| crystal | case | theory | remark | isotropic hyperfine coupling constant of ¹⁷⁷Hf [MHz] | ¹⁷⁷Hf anisotropic hyperfine parameter b (A∥ = a + 2b) [MHz] |
|---|---|---|---|---|---|
| monoclinic HfO$_{2}$ | F-Zr pair (FO–ZrHf), charge 0, spin 1/2, on the O site with 3 Hf at a mean 2.08 Å, about C1 symmetry, nucleus: Hf with 7 O at 2.03 to 2.25 Å, 3.37 Å from the atom with the most spin | r2SCAN on HSE06 geometries | hardly checked against measurements for such a metal; the isotropic part lacks core polarization | -7.88 | 0.64 |